| Compound | Case | Functional | Remark | Result |
|---|---|---|---|---|
| a Si dangling bond (backed by two Ge and one Si) near the interface of HfO2/SiO2 on Si0.75Ge0.25(001) strained to Si | 0.6 Å into the Si0.75Ge0.25 from interface 4, the lower (001) face of Si0.75Ge0.25 against SiO2, total charge 0, reaction: Si-H + HF → Si-F + H2 | HSE06 | one path at one site in one model; not checked against measurements | initial state (IS) energy with the noninteracting neutral passivated defect and HF gas molecule as the reference 0.03 eV; transition-state energy E_TS referenced to the isolated neutral passivated dangling bond and HF(g) 1.76 eV; ΔE(∞), reactants and products each at infinite separation -0.62 eV |
| a Si dangling bond (backed by three N) near the interface of Si3N4 on the polar faces of Al0.25Ga0.75N | 5.1 Å into the amorphous Si3N4 from interface 2, the N face, (000-1), of Al0.25Ga0.75N against Si3N4, total charge 0, reaction: Si-H + HF → Si-F + H2 | r2SCAN+rVV10 | one path at one site in one model; not checked against measurements | initial state (IS) energy with the noninteracting neutral passivated defect and HF gas molecule as the reference -0.17 eV; transition-state energy E_TS referenced to the isolated neutral passivated dangling bond and HF(g) 1.52 eV; product-state energy referenced to the isolated neutral passivated defect and gaseous HF 0.83 eV; ΔE(∞), reactants and products each at infinite separation -1.40 eV |
| SiO₂ on Si₀.₇₅Ge₀.₂₅(001) with the in-plane lattice parameter of the Si₀.₇₅Ge₀.₂₅ fixed to that of Si | Si dangling bond (backed by two Si and one Ge, a centre of the Pb family) near the interface, 0.9 Å into the Si0.75Ge0.25 from interface 1, total charge 0, reaction: Si-H + HF → Si-F + H2 | HSE06 | one path at one site in one model; not checked against measurements | initial state (IS) energy with the noninteracting neutral passivated defect and HF gas molecule as the reference -0.16 eV; transition-state energy E_TS referenced to the isolated neutral passivated dangling bond and HF(g) 1.46 eV; ΔE(∞), reactants and products each at infinite separation -0.77 eV |
| a Si dangling bond (backed by three C) near the interface of SiO2 on the polar faces of 4H-SiC | 0.8 Å into the 4H-SiC from interface 1, the Si face, (0001), of 4H-SiC against SiO2, total charge 0, reaction: Si-H + HF → Si-F + H2 | HISS | one path at one site in one model; not checked against measurements | initial state (IS) energy with the noninteracting neutral passivated defect and HF gas molecule as the reference -0.26 eV; transition-state energy E_TS referenced to the isolated neutral passivated dangling bond and HF(g) 1.34 eV; product-state energy referenced to the isolated neutral passivated defect and gaseous HF -0.78 eV; ΔE(∞), reactants and products each at infinite separation -0.88 eV |
| Ge DB with Ge_2O backbonding near the GeO₂/Ge(001) interface | 0.9 Å into the Ge from interface 1, total charge 0, reaction: Ge-H + HF → Ge-F + H2 | HISS | one path at one site in one model; not checked against measurements | initial state (IS) energy with the noninteracting neutral passivated defect and HF gas molecule as the reference -0.02 eV; transition-state energy E_TS referenced to the isolated neutral passivated dangling bond and HF(g) 1.93 eV; product-state energy referenced to the isolated neutral passivated defect and gaseous HF 0.03 eV; ΔE(∞), reactants and products each at infinite separation -0.16 eV |
| SiO₂/Si(001) interface | Si dangling bond (backed by three Si, a model of the Pb1 centre) near the interface, 0.6 Å into the Si from interface 2, total charge 0, reaction: Si-H + HF → Si-F + H2 | HSE06 | one path at one site in one model; not checked against measurements | initial state (IS) energy with the noninteracting neutral passivated defect and HF gas molecule as the reference 0.03 eV; transition-state energy E_TS referenced to the isolated neutral passivated dangling bond and HF(g) 1.66 eV; ΔE(∞), reactants and products each at infinite separation -0.73 eV |
| •Ga≡N3 defect near the interface of Si₃N₄ on polar-face GaN | 0.6 Å into the GaN from interface 1, the Ga face, (0001), of GaN against Si3N4, total charge 0, reaction: Ga-H + HF → Ga-F + H2 | r²SCAN | one path at one site in one model; not checked against measurements | initial state (IS) energy with the noninteracting neutral passivated defect and HF gas molecule as the reference 1.57 eV; product-state energy referenced to the isolated neutral passivated defect and gaseous HF 0.68 eV; ΔE(∞), reactants and products each at infinite separation -1.46 eV |